Calculated properties

orthorhombic Se8TaW3 in Pmm2
functional: rev-vdW-DF2
ΔEf: -0.61 eV per atom

monoclinic AgBr2FeI2 in C2
functional: MACE-MPA-0 (machine-learned potential)
remark: doubtful: it relaxed to a cell whose proportions differ from the given one's by over 8%
Hill shear modulus: 3.81 GPa
aggregate Young's modulus Y (VRH): 9.44 GPa
maximum zone-centre phonon frequency ω_max of the modelled cell: 253.6 1/cm
Hill-averaged Poisson ratio: 0.238
polycrystalline longitudinal elastic wave velocity vl: 1.651 km s⁻¹
transverse sound velocity vt of the polycrystalline aggregate: 0.969 km s⁻¹

orthorhombic O8Ti3V in Immm
functional: SevenNet-0 (machine-learned potential)
mean atomic volume: 10.6 A^3/atom

cubic Fe4NbV in F-43m
functional: LDA (VWN)
remark: doubtful
average DOS within approximately ±0.2 eV of the Fermi level: 1.657 states/eV per atom
spin polarization around the Fermi energy: -12.41 %
maximum local spin moment: 1.387 μ_B